Computed values

thermal ALD of CoSi films on a (100)-oriented, Co/Si-terminated CoSi substrate by successive exposures to Co(1,4-diisopropyl-1,4-diazabutadiene)2, SiHCl$_3$ and H$_2$, doses: 10 Pa for 2 s then 100 Pa for 10 s then 100 Pa for 10 s, with 5 s purges, iPr-dad: 1,4-diisopropyl-1,4-diazabutadiene by a mean-field microkinetic model on optB88-vdW//rev-vdW-DF2 (worse than guessing on published processes) (remark: this model missed its lab check; growth from the precursor alone may be false; the model has no sink for the precursor's carbon, so any that stays limits growth; some by-products' volatility is assumed; self-limited growth, off the film's composition) -> net Co growth per cycle (300 °C) 1.4 atoms/nm², net Si growth per cycle (300 °C) 0.41 atoms/nm²
AB-type thermal ALD process for CoSi$_2$ on Si-terminated CoSi$_2$(111) (A = Co(iPr-dad)2, B = SiH$_3$Cl), doses: 10 Pa for 2 s then 100 Pa for 10 s, with 5 s purges, iPr-dad: 1,4-diisopropyl-1,4-diazabutadiene by a mean-field microkinetic model on rev-vdW-DF2 (worse than guessing on published processes) (remark: this model missed its lab check; growth from the precursor alone may be false; the model has no sink for the precursor's carbon, so any that stays limits growth; no growth of CoSi2, with solid SiC favoured; that may be false, as this functional puts deposition too far uphill; not yet steady) -> net Co growth per cycle (100 °C) 0.00 atoms/nm², net Si growth per cycle (100 °C) 0.00 atoms/nm²